| Formula | Case | Method | Remark | Core-level O 1s binding-energy shift (relative to its element's mean in the defect-free film) [eV] |
|---|---|---|---|---|
| amorphous InGaZnO4 of low density (5.53 g/cm³) | O atom (neighbours In at 2.07 Å (which has 6 O), In at 2.10 Å (5 O), In at 2.12 Å (5 O); 2.43 Å from the defect) at an O vacancy (charge +2; the missing O was bonded to 2 In, 1 Ga and 1 Zn; nearest metals Zn at 2.2 Å, In at 2.5 Å, In at 2.6 Å, Ga at 3.0 Å and Ga at 3.3 Å) | LAK ΔSCF on r²SCAN geometries | not checked against measurements; a learned potential made the glass; includes a lasting rearrangement of the glass; without the cell's charged background, about 0.2 eV higher per unit of positive charge | -0.92 |